At the r2SCAN-D4//ωB97X-D3(BJ) level, the ZrCl4 + NH3 dissociation channel of the isolated ZrCl4(NH3) molecule (remark: not checked against measurements) shows a bond dissociation energy at 0 K of 0.90 eV.

At the RPBE on PBEsol geometries level, Ag_Al at the 60° 1/2⟨110⟩ dislocation in Al (aluminum) in Fm-3m, no. 225 (slip vector 1/2⟨110⟩ on (111), line sense along ⟨110⟩, one defect per 8.5 Å of dislocation length) (remark: the same calculation in r2SCAN missed its lab check) shows a binding energy to the dislocation (positive if they attract) of 0.08 eV.

According to rev-vdW-DF2//r2SCAN+rVV10, the reaction O-[C3H9Si]* + Hf(MeCp)2Me(OMe) → O-Hf(MeCp)2(OMe)* + [C3H9Si]Me (Hf(MeCp)2Me(OMe) = methoxo(methyl)bis(methylcyclopentadienyl)hafnium) at a full inhibitor layer of (dimethylamino)trimethylsilane (bound by SiMe3(NMe2) + H* → SiC3H9* + C2H7N; 2.5 per nm²), less one molecule per cell, on amorphous HfO2 with 6.7 OH per nm² (1.19 nm² cell) (remark: not checked against measurements; one patch of a glass that a learned potential made) has a reaction energy (from the separated reactants to the adsorbed products) of -1.44 eV and a reaction energy (from the separated reactants to the separated products) of -0.90 eV.

According to rev-vdW-DF2//r2SCAN+rVV10, the reaction 1/2 O2(g) → O(surface) on Si0.5Ge0.5(100)-(2×1), with one Cl on each dimer atom, after adsorbing 13.1 O per nm² (1.23 nm² cell) (remark: r2SCAN+rVV10 missed its lab check on metals; a rebuilt layer, which a real surface needn't reach; one random arrangement of the alloy) has a mean reaction energy (from zero up to this coverage) of -3.71 eV and a mean reaction energy (from 6.5 per nm² up to this coverage) of -3.69 eV.

According to B2GP-PLYP-D3(BJ)//ωB97X-D3(BJ), the reaction AsHBr2(g) + e⁻ → AsBr2⁺(g) + H⁻(g) + e⁻ (remark: not checked against measurements) has a thermochemical threshold energy at 0 K of 10.49 eV.

According to r2SCAN+rVV10, polar orthorhombic (Pca21) HfO2 with Lu on 3.12% of the cation sites and Ta on 3.12% of the cation sites (stress-free, one quasi-random Hf30LuTaO64 cell, single domain, axis 1 the long one and 3 along the polarization as counted from fluorite) (remark: not checked against measurements) has an elastic constant C11 of 405 GPa, an elastic constant C22 of 415 GPa, an elastic constant C33 of 403 GPa, an elastic constant C23 of 134 GPa, an elastic constant C13 of 118 GPa and an elastic constant C12 of 156 GPa.

According to DFT-PBEsol, Si-doped rutile TiO2 (1 Si replacing Ti in 8 formula units) ((110) film at +2% biaxial strain, space group P1, the ideal rutile cell's axes a ≤ b, single domain at 0 K and fixed strain) (remark: the same calculation in r2SCAN+rVV10 missed its lab check; functionals disagree on how polar it is; for one orientation of the dopants; the cell is polar, so this may be a frozen ferroelectric's response; undoped rutile TiO2 comes out much too soft) has a lowest principal static permittivity of 84.4, a middle principal static permittivity of 121 and a highest principal static permittivity of 426.

At the rev-vdW-DF2//r2SCAN+rVV10 level, the etch reaction ZrO2(s) + 4 Hhfac(g) → Zr(hfac)4(g) + 2 H2O(g) of ZrO2 bulk in P21/c (remark: only r2SCAN+rVV10 has a lab check's verdict) shows an overall reaction energy per atom removed of -0.59 eV.